Computed values

| crystal | symmetry | system | functional | remark | result |
|---|---|---|---|---|---|
| Pd-Au-Ag compound PdAuAg | - | (100) thin film, approximately 9 Å thick, indexed in the unit cell of the ordered structure | rev-vdW-DF2 | - | density of states within about 0.2 eV of the Fermi energy 0.376 states/eV per atom |
| Ta2Ru3IrAl2 | P4mm | (110) surface, 6.5 Å film | GGA-PBEsol | - | density of states within about 0.2 eV of the Fermi energy 0.631 states/eV per atom |
| Ag4CuS2 | R-3m | (0001) surface, 21.3 Å film | r²SCAN | - | density of states within about 0.2 eV of the Fermi energy 0.395 states/eV per atom |
| GaAl5 | P-3m1 | - | r²SCAN | - | density of states within about 0.2 eV of the Fermi energy 0.369 states/eV per atom |
| Fe-Sn compound Fe3Sn | - | (10-10) thin film, around 9 angstroms thick, outermost tin swapped out for lead | r²SCAN | - | density of states within about 0.2 eV of the Fermi energy 0.578 states/eV per atom; degree of spin polarisation around EF -29.45 %; highest spin moment of any atom 2.774 Bohr magnetons |
| tantalum cobalt germanide (TaCo6Ge6) | #191 | (10-11) surface, 11.2 Å slab | GGA-PBEsol | - | density of states within about 0.2 eV of the Fermi energy 0.680 states/eV per atom |
| NbW4S10 | Cm | sheet, 1 layer | rVV10 | - | density of states within about 0.2 eV of the Fermi energy 0.276 states/eV per atom |
| WPt3 | P63/mmc | - | DFT-LDA | - | density of states within about 0.2 eV of the Fermi energy 0.596 states/eV per atom |
| Y-Au compound YAu2 | #139 | (0 0 1) surface, 4.5 Å slab | vdW-DF3-opt2 | - | density of states within about 0.2 eV of the Fermi energy 0.682 states/eV per atom |
| Co-Ni-Zn compound CoNi2Zn | #139 | - | r2SCAN+rVV10 | - | density of states within about 0.2 eV of the Fermi energy 0.844 states/eV per atom; Fermi velocity averaged over the Fermi surface 2.825 10⁵ m/s; degree of spin polarisation around EF -68.47 %; highest spin moment of any atom 1.981 Bohr magnetons |
| PuOBr (plutonium oxybromide) | #129 | - | r²SCAN | doubtful | density of states within about 0.2 eV of the Fermi energy 0.723 states/eV per atom; degree of spin polarisation around EF 100 % |
| iridium rhodium zinc silicide (IrRhZn4Si2) | - | (11-20) thin film, around 8 angstroms thick, outermost iridium swapped out for cobalt | HSE | - | density of states within about 0.2 eV of the Fermi energy 0.230 states/eV per atom |
| strontium copper arsenide (SrCu2As2) | #129 | (1 0 0) surface, 10.6 Å slab | r2SCAN+SOC | - | density of states within about 0.2 eV of the Fermi energy 0.322 states/eV per atom |
| Ti2C | Pnma | (100) surface, 9.9 Å film | r²SCAN | - | density of states within about 0.2 eV of the Fermi energy 0.857 states/eV per atom |
| Ti2Fe | I4/mmm | (110) surface, 10.4 Å film | DFT-LDA | - | density of states within about 0.2 eV of the Fermi energy 0.957 states/eV per atom |
| V-Co-Pt compound V5CoPt4 | #123 | (1 1 0) surface, 5.6 Å slab | r2SCAN+rVV10 | - | density of states within about 0.2 eV of the Fermi energy 1.066 states/eV per atom |